Formula; Space group; System; Method; Remark; Surface energy [J/m²]
YScCTe; P63mc; (11-20) surface, 9.2 Å film; GAM; doubtful: it includes the strain energy of another functional's geometry; 0.75
Co3PdNi2; P4/mmm; (110) surface, 7.1 Å film; PBEsol; -; 2.42
Ir₇Rh₂(112̄0) surface; P3̄1m; film 4.7 angstroms in thickness; r2SCAN+D3(BJ)+SOC; doubtful: it includes the strain energy of another functional's geometry; 3.39
AuGa₂(111) surface; Fm3̄m; film 3.5 angstroms in thickness; r²SCAN; -; 0.61
Ag₃Au₂La₃(101̄0) surface; P6̄2m; film 19.3 angstroms in thickness; r2SCAN+SOC; doubtful: it includes the strain energy of another functional's geometry; 1.15
Ir₂Si₂U(100) surface; P4/nmm; film 4.1 angstroms in thickness; PBEsol+SOC; not the ground state; 1.98
GeHf₂(101) surface; I4/mcm; film 8.2 angstroms in thickness; PBEsol; -; 2.20
CuHfSi₄Zr(001) surface; Cmcm; film 7.3 angstroms in thickness; PBEsol; -; 2.00
Pt₃Sn(0001) surface; P6₃/mmc; film 6.9 angstroms in thickness; HSE12s; doubtful: it includes the strain energy of another functional's geometry; 1.32
AuPt₂Zn₃(110) surface; P4/mmm; film 4.0 angstroms in thickness; r²SCAN; -; 1.48
ordered LaAs₀.₅Sb₀.₅(110) surface; P4/mmm; film 18.9 angstroms in thickness; r2SCAN+D3(BJ)-ATM; -; 0.65
GaMoO₃(110) surface; C2/c; film 13.4 angstroms in thickness; HSE06; not the ground state; 1.08